Simulation summary

Cs4Sm3TmSe8 (space group #166) | r²SCAN+rVV10 shifted to the HSE06 gap (remark: 4f levels left out) | theoretical absorption edge offset above E_g: 0.59 eV | direct optical absorption onset E_onset at 10 μm⁻¹: 3.28 eV | direct absorption coefficient at 589 nm: 0.00 per μm | ideal PCE at 0.5 μm absorber thickness (direct transitions only): 3.0 %
Li5Mn2CrO8 (space group #12) | r²SCAN+U shifted to the HSE06 gap | theoretical absorption edge offset above E_g: 0.72 eV | direct optical absorption onset E_onset at 10 μm⁻¹: 3.94 eV | direct absorption coefficient at 589 nm: 0.00 per μm | ideal PCE at 0.5 μm absorber thickness (direct transitions only): 6.5 %
VMoO5 (vanadyl molybdate) (space group #1) | r²SCAN+U+rVV10 shifted to the HSE06 gap | theoretical absorption edge offset above E_g: 0.32 eV | direct optical absorption onset E_onset at 10 μm⁻¹: 2.45 eV | direct absorption coefficient at 589 nm: 0.82 per μm | ideal PCE at 0.5 μm absorber thickness (direct transitions only): 17.6 %
Bi3In4S10 (space group P-1) | r²SCAN shifted to the HSE06 gap | theoretical absorption edge offset above E_g: 0.40 eV | direct optical absorption onset E_onset at 10 μm⁻¹: 2.54 eV | direct absorption coefficient at 589 nm: 5.7 per μm | ideal PCE at 0.5 μm absorber thickness (direct transitions only): 17.7 %
KZnPuTe3 (space group #63) | r²SCAN+rVV10 shifted to the HSE06 gap | theoretical absorption edge offset above E_g: 0.36 eV | direct optical absorption onset E_onset at 10 μm⁻¹: 2.16 eV | direct absorption coefficient at 589 nm: 2.6 per μm | ideal PCE at 0.5 μm absorber thickness (direct transitions only): 19.3 %
PbPaNS2 (space group #129) | r²SCAN+rVV10 shifted to the HSE06 gap | theoretical absorption edge offset above E_g: 0.36 eV | direct optical absorption onset E_onset at 10 μm⁻¹: 2.09 eV | direct absorption coefficient at 589 nm: 11 per μm | ideal PCE at 0.5 μm absorber thickness (direct transitions only): 23.7 %
Mn6OF11 (space group #5) | r²SCAN+U shifted to the HSE06 gap | theoretical absorption edge offset above E_g: 0.11 eV | direct optical absorption onset E_onset at 10 μm⁻¹: 2.13 eV | ideal PCE at 0.5 μm absorber thickness (direct transitions only): 28.8 %
FeP5O15 (space group P21/m) | r²SCAN+U+rVV10 shifted to the HSE06 gap | theoretical absorption edge offset above E_g: 0.20 eV | direct optical absorption onset E_onset at 10 μm⁻¹: 3.50 eV | direct absorption coefficient at 589 nm: 0.00 per μm | ideal PCE at 0.5 μm absorber thickness (direct transitions only): 6.3 %
Ba3InSb3 (space group #62) | r²SCAN+rVV10 shifted to the HSE06 gap | theoretical absorption edge offset above E_g: 0.35 eV | direct optical absorption onset E_onset at 10 μm⁻¹: 1.81 eV | direct absorption coefficient at 589 nm: 21 per μm | ideal PCE at 0.5 μm absorber thickness (direct transitions only): 16.3 %
CuMnO2 (space group C2/m) | r²SCAN+U shifted to the HSE06 gap | theoretical absorption edge offset above E_g: 0.45 eV | direct optical absorption onset E_onset at 10 μm⁻¹: 2.53 eV | direct absorption coefficient at 589 nm: 0.00 per μm | ideal PCE at 0.5 μm absorber thickness (direct transitions only): 11.9 %
SrNiPuO6 (space group #15) | r²SCAN+U shifted to the HSE06 gap | theoretical absorption edge offset above E_g: 0.01 eV | direct optical absorption onset E_onset at 10 μm⁻¹: 3.07 eV | direct absorption coefficient at 589 nm: 0.00 per μm | ideal PCE at 0.5 μm absorber thickness (direct transitions only): 14.0 %
Bi2Cu2HfO4S2 (space group I4/mmm) | r²SCAN shifted to the HSE06 gap + SOC | theoretical absorption edge offset above E_g: 0.43 eV | direct optical absorption onset E_onset at 10 μm⁻¹: 2.15 eV | direct absorption coefficient at 589 nm: 7.4 per μm | ideal PCE at 0.5 μm absorber thickness (direct transitions only): 20.6 %
CaTiN2 (space group #59) | r²SCAN shifted to the HSE06 gap | theoretical absorption edge offset above E_g: 0.04 eV | direct optical absorption onset E_onset at 10 μm⁻¹: 3.37 eV | direct absorption coefficient at 589 nm: 8.4 per μm | ideal PCE at 0.5 μm absorber thickness (direct transitions only): 24.9 %
Fr3WH7 (space group #42) | r²SCAN shifted to the HSE06 gap | theoretical absorption edge offset above E_g: 0.29 eV | direct optical absorption onset E_onset at 10 μm⁻¹: 4.31 eV | direct absorption coefficient at 589 nm: 0.00 per μm | ideal PCE at 0.5 μm absorber thickness (direct transitions only): 5.9 %
Sc2OCl2 (space group #12) | r²SCAN+rVV10 shifted to the HSE06 gap | theoretical absorption edge offset above E_g: 0.04 eV | direct optical absorption onset E_onset at 10 μm⁻¹: 1.19 eV | direct absorption coefficient at 589 nm: 26 per μm | ideal PCE at 0.5 μm absorber thickness (direct transitions only): 17.8 %
Na3RuO5 (space group P3121) | r²SCAN shifted to the HSE06 gap | theoretical absorption edge offset above E_g: 0.01 eV | direct optical absorption onset E_onset at 10 μm⁻¹: 2.10 eV | direct absorption coefficient at 589 nm: 13 per μm | ideal PCE at 0.5 μm absorber thickness (direct transitions only): 19.8 %